Computed values

PBEsol run on KScSe₂ (R3̄m, No. 166), (112̄0) facet, 5.9 Å slab finished: γ_surf = 0.63 J/m^2